PdO2F5 (P1) (at 1.5 GPa) was studied in DFT-LDA, where its average volume per atom equals 10.9 A^3/atom.
KLiZn3O4 (Cm) was studied in GGA-PBEsol, where its average volume per atom equals 12.3 A^3/atom.
Within r²SCAN, NaFeAlH6 (P312) (+1.5% biaxial strain in the (0001) plane) is found to have an average volume per atom of 9.0 A^3/atom.
Within PET-OMAD-S (machine-learned potential), LiRhSe2 (P-3m1) (at 16 GPa) is found to have an average volume per atom of 14.5 A^3/atom.
weberite-type Gd3NbO7 (C2221) was studied in GGA-PBEsol, where its average volume per atom equals 13.5 A^3/atom.
Within r²SCAN, In3GaAs4 (I4/mmm) (+0.8% biaxial strain in the (001) plane) is found to have an average volume per atom of 22.4 A^3/atom.
Cu2BiScSe4 (Amm2) was studied in GGA-PBEsol, where its average volume per atom equals 24.3 A^3/atom.
Fe14CoCd (Cmmm) (-1.2% biaxial strain in the (001) plane) was studied in GGA-PBEsol, where its average volume per atom equals 11.3 A^3/atom.